Calculated properties

When Mg2Cd3S2Se3(010) surface in Cm (4.2 Å film) is calculated with PBEsol, the surface energy is 0.38 J/m2.
We ran HSE03+SOC on Y2Pt2Bi(100) surface in P4/mbm (11.8 Å film) (remark: doubtful: it includes the strain energy of another functional's geometry) and found that its surface energy is 1.19 J/m2.
When TaCo2B4(001) surface in Immm (6.2 Å film) is calculated with HISS (remark: doubtful: it includes the strain energy of another functional's geometry), the surface energy is 3.28 J/m2.
When Pd4Cu5(110) surface in I4/mmm (5.7 Å film) is calculated with BEEF-vdW (remark: doubtful: it includes the strain energy of another functional's geometry), the surface energy is 1.38 J/m2.
When Sc4Te4Se(110) surface in C2/m (15.1 Å film) is calculated with MACE-MPA-0 (machine-learned potential), the surface energy is 0.83 J/m2.
When CrFe5Ni6(100) surface in C2/m (12.1 Å film) is calculated with PBEsol (remark: doubtful), the surface energy is 2.49 J/m2.
When the (101) surface of Rb2Hg2SnI4 in I4/mmm (18.8 Å film) is calculated with rMS-RPBEl (remark: doubtful: it includes the strain energy of another functional's geometry), the surface energy is 0.01 J/m2.
When MoCo2(10-10) surface in P6_3/mmc (12.0 Å film) is calculated with MACE-MPA-0 (machine-learned potential), the surface energy is 2.56 J/m2.
When the (010) surface of Ta3W2C5 in Immm (8.8 Å film) is calculated with r²SCAN, the surface energy is 1.35 J/m2.
We ran MS1 on Ba4Sr2Ca3(100) surface in C2/m (9.4 Å film) (remark: doubtful: it includes the strain energy of another functional's geometry) and found that its surface energy is 0.37 J/m2.
When the (010) surface of Ca3Al2Si2 in Immm (4.5 Å film) is calculated with HSE06 (remark: doubtful: it includes the strain energy of another functional's geometry), the surface energy is 0.87 J/m2.
When RbNaCdO2(001) surface in C2/c (9.6 Å film) is calculated with HSE12s (remark: doubtful: it includes the strain energy of another functional's geometry), the surface energy is 0.49 J/m2.
We ran HSE06 on the (11-20) surface of Cd4ZnSe5 in R3m (4.2 Å film) and found that its surface energy is 0.24 J/m2.
When Ti2VSi2Ge(010) surface in Cmmm (6.4 Å film) is calculated with optB88-vdW (remark: doubtful: it includes the strain energy of another functional's geometry), the surface energy is 1.24 J/m2.
We ran SCAN+rVV10 on NbPd(101) surface in P4/mmm (11.5 Å film) and found that its surface energy is 2.42 J/m2.
We ran r2SCAN+SOC on HgSn3SbAs(100) surface in P2_1/m (8.7 Å film) (remark: doubtful: it includes the strain energy of another functional's geometry) and found that its surface energy is 0.27 J/m2.
When NiGe(10-10) surface in P6/mmm (10.0 Å film) is calculated with WC (remark: doubtful: it includes the strain energy of another functional's geometry), the surface energy is 1.65 J/m2.
When the (110) surface of Ba2Zn in I4/mmm (8.6 Å film) is calculated with LDA (remark: doubtful: it includes the strain energy of another functional's geometry), the surface energy is 0.66 J/m2.
We ran rev-vdW-DF2 on the (001) surface of Sc6Ag5Sn in Immm (7.2 Å film) (remark: doubtful: it includes the strain energy of another functional's geometry) and found that its surface energy is 1.35 J/m2.
We ran PBEsol on the (010) surface of Cd2HgO3 in Imm2 (21.7 Å film) and found that its surface energy is 0.77 J/m2.
When the (11-20) surface of Sc2TeSe in P-6m2 (3.9 Å film) is calculated with WC (remark: doubtful: it includes the strain energy of another functional's geometry), the surface energy is 0.65 J/m2.
When the (100) surface of Cd3Hg2S3Se2 in C2 (18.8 Å film) is calculated with r²SCAN, the surface energy is 0.54 J/m2.
We ran r2SCAN+D3(BJ)-ATM+SOC on the (010) surface of Ti6WIr5 in Cmmm (19.3 Å film) and found that its surface energy is 2.31 J/m2.
We ran SevenNet-l3i5 (machine-learned potential) on In2Ga2As3Sb(010) surface in Cm (8.4 Å film) and found that its surface energy is 0.36 J/m2.